DFT results

[DD-r²SCAN] c-In2O3, Hf substituting for In adjacent to an O vacancy defect, In site, CN = 6 (O), d_avg = 2.19 Å, M = 0 μB (q = +3), 1 μB (q = +2) (remark: the pair isn't bound at some charges; from an extrapolated curve; such values missed their lab check): relaxation energy in charge state +2, from the equilibrium geometry of charge state +3 = 0.78 eV, SHR in charge state +2, from the geometry of charge state +3 = 31
[HSE06 on r²SCAN geometries] amorphous ternary oxide containing indium and gallium in a mole ratio of 1 to 1, O atom (bonded to 3 In and 1 Ga; 3.95 Å from the defect) at an O vacancy (charge +2; the missing O was bonded to 3 In; nearest metals In at 2.7 Å, In at 2.7 Å, Ga at 2.8 Å, In at 2.9 Å and In at 3.2 Å) (remark: such values missed their lab check; a learned potential made the glass; the sign means little, as η is near 1): C_Q (e²qQ/h) of ¹⁷O = 1.76 MHz
[HSE06 + one-dimensional multiphonon theory] Ge, substitutional B atom adjacent to a substitutional N atom, overall spin moment 0 μB when the defect charge is 0, 1 μB when it is -1 (remark: the pair isn't bound at some charges; from an extrapolated curve; other routes probably dominate; such values missed their lab check badly, and real capture can be far faster): hole-capture cross section of the -1 charge state at 150 K, direct multiphonon process = 1.3e-23 cm², hole-capture cross section of the -1 charge state at 450 K, direct multiphonon process = 3.5e-19 cm², hole capture coefficient Cp at room temperature by direct multiphonon capture, initial charge state -1 = 1.4e-13 cm³/s, thermal activation energy of σp near 300 K, hole capture by the defect in charge state -1 = 0.25 eV
[r²SCAN molecular dynamics] clean Mo(110) surface after addition of 10.7 F/nm², recoil ejection of F from the surface, outermost surface F, 2-fold coordinated to Mo, one run after a 5.576 eV kick straight out along the normal, lateral cell area 0.84 nm², 0 K: outward normal displacement of F at t = 7.44 fs = 0.54 angstrom, outward normal displacement of F at t = 16.38 fs = 1.06 angstrom, outward normal displacement of F at t = 25.77 fs = 1.50 angstrom, outward normal displacement of F at t = 40.13 fs = 2.03 angstrom, outward normal displacement of F at t = 57.38 fs = 2.57 angstrom